Calculated properties

Calculations on Pb3SnS2Se2 (R-3m) with DFT-PBEsol yield a lowest optical phonon at the zone centre (negative if imaginary) of 31.88 cm⁻¹.

Calculations on InAlTeS2 (Cm) with rVV10 yield an energy of formation of -0.62 eV/atom.

Calculations on HfZr2Rh6Ga3 (Immm) (at 7.5 GPa) with optB88-vdW yield a density of states within about 0.4 eV of the Fermi level of 0.300 states/eV per atom.

Calculations on GaCl (C2/m) (+2.4% shear strain between [100] and [010]) with r2SCAN+D3(BJ) yield an energy relative to the unstrained cell of 0.725 meV/atom and a shear stress of 0.357 GPa.